Formula, Symmetry, Functional, Work function φ [eV]
orthorhombic LiNb2O5 (100), #63, r2SCAN meta-GGA, 3.73